Simulation summary

When the phosphorus–carbon complex (P_Si–C_Si) in 4H-silicon carbide (4H polytype, charge 0, spin 1/2, on the quasi-cubic site of Si and the quasi-cubic site of Si, about C1 symmetry, nucleus: C with 1 C at 1.56 Å and 3 Si at 1.89 to 1.95 Å, 1.56 Å from the atom with the most spin) is calculated with HSE06 (remark: this charge is never the stable one), the ¹³C hyperfine tensor eigenvalue with the smallest absolute value is -20.1 MHz, the intermediate-magnitude principal value of the ¹³C hyperfine tensor is -22.3 MHz, the A(¹³C) principal value (largest in magnitude) is -24.3 MHz and the core-polarization correction to the ¹³C Fermi-contact hyperfine coupling is 1.71 MHz.
We ran HSE06 on a carbon-for-oxygen substitution in bixbyite indium(III) oxide (space group Ia3̄, no. 206) (charge +3, spin 1/2, about C1 symmetry, nucleus: C with 2 O at 1.28 Å and 1 In at 2.12 Å, part of the defect, 2.12 Å from the atom with the most spin) (remark: this charge is never the stable one) and found that its ¹³C hyperfine tensor eigenvalue with the smallest absolute value is 100 MHz, its intermediate-magnitude principal value of the ¹³C hyperfine tensor is 100 MHz, its A(¹³C) principal value (largest in magnitude) is 122 MHz and its core-polarization correction to the ¹³C Fermi-contact hyperfine coupling is -5.03 MHz.
We ran HSE06 on the yttrium–carbon complex (Y_Al–C_Al) in alpha-aluminum oxide (space group R3̄c, no. 167) (charge +2, spin 1/2, about C1 symmetry, nucleus: C with 3 O at 1.29 to 1.30 Å, part of the defect, 2.99 Å from the atom with the most spin) and found that its ¹³C hyperfine tensor eigenvalue with the smallest absolute value is -0.60 MHz, its intermediate-magnitude principal value of the ¹³C hyperfine tensor is -0.70 MHz, its A(¹³C) principal value (largest in magnitude) is 1.18 MHz and its core-polarization correction to the ¹³C Fermi-contact hyperfine coupling is -0.01 MHz.
We ran HSE06 on a substitutional cadmium atom in cubic diamond (carbon) (charge 0, spin 1, about C3v symmetry, nucleus: C with 4 C at 1.52 to 1.54 Å, 3.68 Å from the atom with the most spin, mean of 6 alike) and found that its ¹³C hyperfine tensor eigenvalue with the smallest absolute value is 2.51 MHz, its intermediate-magnitude principal value of the ¹³C hyperfine tensor is 2.62 MHz, its A(¹³C) principal value (largest in magnitude) is 4.83 MHz and its core-polarization correction to the ¹³C Fermi-contact hyperfine coupling is -0.60 MHz.